the Σ41 (540)[001] symmetric tilt grain boundary in diamond-cubic Si was studied in DFT-HSE06 (remark: from thin grains and few k-points, so it can be tenths of an eV off; may depend on the cell's size), where its calculated band gap equals 0.97 eV, its highest occupied level relative to the bulk valence band maximum equals 0.14 eV and its lowest empty level relative to the bulk conduction band minimum equals -0.03 eV.